DFT results

Formula & Symmetry & System & Method & Remark & Result \\
\hline
Cs2RuCl6 & Fm-3m, No. 225 & - & r2SCAN & - & max. atomic spin moment m$_{s}$ 1.416 μB \\
Be$_{2}$Ge$_{2}$PAs$_{3}$ & C2 & Sn substitutional on Ge, 1 in 8 & HSE06 & doubtful: it includes the strain energy of another functional's geometry & substitution energy 0.22 eV \\